When the gas-phase dissociative electron attachment e⁻ + ZnMe2(thf) → ZnMe(thf) + CH3⁻ (thf: tetrahydrofuran) is calculated with PBE0-D3(BJ)//ωB97X-D3(BJ) (remark: not checked against measurements), the thermodynamic energy threshold E_thr at 0 K is 3.16 eV.
When the reaction O-H* + SnCl4 → O-SnCl3* + HCl on amorphous SiO2 with 4.1 OH/nm² (supercell area 1.45 nm², p_gas = 10 Pa) is calculated with transition-state theory on ωB97M-V//r2SCAN+rVV10 (remark: r2SCAN+rVV10 missed its lab check on sticking probabilities; a lower path may exist; one patch of a glass that a learned potential made; the slab has a lower form), the base-10 logarithm of the per-site net rate in s⁻¹ at 150 °C, assuming no competing reactions is -1.7, the base-10 logarithm of the per-site net rate in s⁻¹ at 250 °C, assuming no competing reactions is -1.5, the base-10 logarithm of the per-site net rate in s⁻¹ at 350 °C, assuming no competing reactions is -1.3 and the base-10 logarithm of the per-site net rate in s⁻¹ at 450 °C, assuming no competing reactions is -1.2.
When the gas-phase reaction Pt(CO)3(PEt3) → Pt(CO)2(PEt3) + CO is calculated with a collision-limit estimate on CCSD(T)//PBE0-D3(BJ) (remark: not checked against measurements; at the collision or kT/h limit), the log10 of the upper limit to the high-pressure-limit rate constant (s⁻¹) at 300 °C is 13.1 and the log10 of the upper limit to the high-pressure-limit rate constant (s⁻¹) at 400 °C is 13.1.
When the gas-phase ion-pair formation e⁻ + TiF3(NMe2) → TiF2(NMe2)⁺ + F⁻ + e⁻ is calculated with B2GP-PLYP-D3(BJ)//ωB97X-D3(BJ) (remark: not checked against measurements), the thermodynamic energy threshold E_thr at 0 K is 9.86 eV.
We ran harmonic transition-state theory on r2SCAN+rVV10//rev-vdW-DF2 on dissociation of adsorbed C2H4 into 2 adsorbed CH2 on the Al/Co-terminated CoAl(110) surface (remark: the same calculation in rev-vdW-DF2 missed its lab check on barriers; the energy of spin polarization is rev-vdW-DF2's; the program warned about an electronic state; the slab's lower magnetic state isn't used) and found that its log10 of the rate constant of the forward reaction in s⁻¹ at 200 °C is -0.8, its log10 of the rate constant of the forward reaction in s⁻¹ at 300 °C is 1.7, its log10 of the rate constant of the forward reaction in s⁻¹ at 400 °C is 3.5, its log10 of the backward rate constant in site⁻¹ s⁻¹ at 300 °C and unit coverages is 2.8 and its common logarithm of the reaction probability per molecule striking the surface from the gas at 300 °C is -0.8.
When the gas-phase reaction e + Ga(NH2)2 → NH2⁺ + Ga(NH2) + 2e is calculated with r2SCAN-D4//ωB97X-D3(BJ) (remark: not checked against measurements), the thermodynamic energy threshold E_thr at 0 K is 12.75 eV.
When AlN in P63mc (wurtzite structure, in hydrostatic tension) is calculated with DFT (r2SCAN), the strain energy at 12% mean linear strain is 639.0 meV per atom, the strain energy at 13% mean linear strain is 730.3 meV per atom, the strain energy at 13.5% mean linear strain is 776.8 meV per atom and the strain energy at 13.8% mean linear strain is 799.8 meV per atom.
We ran DFT (r2SCAN) on aluminum(III) oxide (Al2O3) in No. 167 (corundum phase, (10-10) biaxial tension, equal in-plane strains, relaxed along the plane normal) (remark: on a k-mesh that may miss the band edges; past the first instability in r2SCAN) and found that its calculated E_g (ε_biaxial = 9.4%) is 4.72 eV, its calculated E_g (ε_biaxial = 9.8%) is 4.61 eV, its calculated E_g (ε_biaxial = 10%) is 4.56 eV, its calculated E_g (ε_biaxial = 10.2%) is 4.51 eV, its calculated E_g (ε_biaxial = 10.5%) is 4.46 eV and its calculated E_g (ε_biaxial = 11%) is 4.34 eV.
When an O atom (bonded to 3 Hf at 2.03 to 2.11 Å; 5.2 Å into the amorphous HfO2 from the interface) in a stack of amorphous HfO2 on amorphous SiO2 is calculated with hybrid DFT (HSE06) (remark: one small model of the interface), the ground-state IAO charge of O is -0.76 e.
When the reaction NO* → N* + O* on Al-terminated Al3Ti(110) is calculated with optB88-vdW//rev-vdW-DF2 (remark: the same calculation in rev-vdW-DF2 missed its lab check), the forward activation barrier from the adsorbed reactant is 0.05 eV.
We ran dielectric-dependent range-separated hybrid r2SCAN on hafnium ad-atom on a free-standing single sheet of hexagonal BN (remark: such values missed their lab check) and found that its (0/1+) donor level above the valence band is 3.48 eV, its absolute (+1/0) transition level (vacuum level = 0) is -4.37 eV, its (1-/0) acceptor level above the valence band is 6.65 eV and its absolute (0/-1) transition level (vacuum level = 0) is -1.20 eV.
When an ordered monolayer of the phosphonic acid C11H23O3P (R-PO(OH)2 → RPO3H* + ½ H2, R = undec-10-enyl) on bare Co(0001) surface (Γ = 3.81 molecules nm⁻², 1/cell) is calculated with rev-vdW-DF2 (remark: this kind of calculation missed its lab check; such changes were mostly too negative), the ΔΦ is -1.30 eV.
We ran DFT (r2SCAN) on a substrate-free layer, 0.35 nm thick, parallel to the (10-10) plane of vanadium disilicide (VSi2) in No. 180 (5-atomic-layer slab with two Si-terminated surfaces, each cleaved 0.64 Å above the underlying Si layer) (remark: magnetic here, unlike the bulk, perhaps spuriously; functionals differ widely on its moments) and found that its highest atom-resolved magnetic moment is 1.06 Bohr magnetons, its min. on-site moment μ_min (negative if antiparallel to μ_max) is -0.02 Bohr magnetons and its sum of local magnetic moments per 8-atom cell is 2.04 Bohr magnetons.
We ran r2SCAN+rVV10 on ZnO (wurtzite), Al content 8.33% of cation sites, compensating cation vacancies 4.17% of cation sites (cell and ions relaxed to zero stress, single Zn42Al4O48 SQS cell) (remark: not checked against measurements) and found that its thickness coupling coefficient kt² is 9.5 %.
We ran HSE06 on r2SCAN geometries on an O atom (bonded to 2 In and 1 Ga; 3.35 Å from the defect) at interstitial H (charge +1; as a hydroxyl; nearest metals Ga at 2.3 Å, Ga at 2.6 Å, In at 2.7 Å, Ga at 2.9 Å and Ga at 3.1 Å) in low-density amorphous InGaZnO4 (4.75 g/cm³) (remark: such values missed their lab check; a learned potential made the glass; includes a lasting rearrangement of the glass) and found that its C_Q(¹⁷O) is 6.41 MHz.
We ran DFT-PBEsol on molybdenum (Mo) in No. 229 (under uniaxial tension along [110], all other stress components relaxed) (remark: past the first instability in r2SCAN) and found that its σ_true (tension, ε = 22.5%) is 41.8 GPa, its σ_true (tension, ε = 25%) is 43.3 GPa, its σ_true (tension, ε = 27.5%) is 44.3 GPa, its σ_true (tension, ε = 30%) is 44.8 GPa, its σ_true (tension, ε = 32.5%) is 44.9 GPa and its σ_true (tension, ε = 35%) is 44.6 GPa.